compound	system	method	highest harmonic wavenumber [cm-1]
[MoO2(C2HO4)2(C2H2O4)] in aqueous solution	distorted octahedral, singlet, ligand bound by 4 carboxyl O, protonated at carboxyl O ×4; ligand, in any protonation state: oxalate	B3LYP-D4/C-PCM with no outer waters	3676
[Au(NH2OH)(OH)] in aqueous solution	linear, singlet, ligand bound by 1 amine N, protonated at O on N; ligand, in any protonation state: hydroxylamine	B3LYP-D4/C-PCM with no outer waters	3784
[Pb(H2PO4)2(H2O)3] in aqueous solution	roughly square pyramidal, singlet, ligand bound by 2 phosphoryl O, protonated at phosphoryl O ×4; ligand, in any protonation state: phosphate	B3LYP-D4/C-PCM with no outer waters	3829
aqueous [Mg(C4H5O6)(H2O)5]⁺ ion	octahedral, singlet, ligand bound by 1 carboxyl O, protonated at alcohol O ×2 and carboxyl O; ligand, in any protonation state: L-tartrate	B3LYP-D4/C-PCM with no outer waters	3843
[NbO(C3H2O4)(C3H3O4)(H2O)2] in aqueous solution	distorted pentagonal bipyramidal, singlet, ligand bound by 4 carboxyl O, protonated at carboxyl O; ligand, in any protonation state: malonate	B3LYP-D4/C-PCM with no outer waters	3798
[Au(SO4)2]3- in aqueous media	linear, singlet, ligand bound by 2 sulfuryl O; ligand, in any protonation state: sulfate	B3LYP-D4/C-PCM with no outer waters	1117
aqueous [La(C2H4NO2)(OH)(H2O)7]⁺ ion	tricapped trigonal prismatic, singlet, ligand bound by 1 carboxyl O; ligand, in any protonation state: glycinate	B3LYP-D4/C-PCM with no outer waters	3840
aqueous [Ga(C7H4O3)(H2O)4]⁺ ion	octahedral, singlet, ligand bound by 1 carboxyl O and 1 phenolic O; ligand, in any protonation state: salicylate	B3LYP-D4/C-PCM with no outer waters	3800
Sn(C3H4N2)2(H2O)3²⁺ (aq)	roughly square pyramidal, singlet, ligand bound by 2 ring N, protonated at ring N ×2; ligand, in any protonation state: pyrazole	B3LYP-D4/C-PCM with no outer waters	3844
[WO3(C2H4NO2)(C2H5NO2)]⁻ dissolved in water	distorted octahedral, singlet, ligand bound by 1 amine N and 2 carboxyl O, protonated at amine N; ligand, in any protonation state: glycinate	B3LYP-D4/C-PCM with no outer waters	3562
[Ta(C6H10NO4)(OH)2(H2O)] in aqueous solution	distorted pentagonal bipyramidal, singlet, ligand bound by 2 alcohol O, 1 amine N and 1 carboxyl O; ligand, in any protonation state: bicinate	B3LYP-D4/C-PCM with no outer waters	3823
Ce(NCS)(H2O)7²⁺ (aq)	dodecahedral, doublet, ligand bound by 1 N; ligand, in any protonation state: thiocyanate	B3LYP-D4/C-PCM with no outer waters	3838
aqueous [WOF5]²⁻	octahedral, doublet	B3LYP-D4/C-PCM with no outer waters	924
[Cu(C8H4O4)(H2O)5] in aqueous solution	octahedral, doublet, ligand bound by 1 carboxyl O; ligand, in any protonation state: phthalate	B3LYP-D4/C-PCM with no outer waters	3844
[Co(C7H3NO4)(H2O)3] in aqueous solution	distorted octahedral, quartet, ligand bound by 2 carboxyl O and 1 ring N; ligand, in any protonation state: dipicolinate	B3LYP-D4/C-PCM with no outer waters	3833
[TeOF(OH)2]⁻ dissolved in water	seesaw, singlet	B3LYP-D4/C-PCM with no outer waters	3747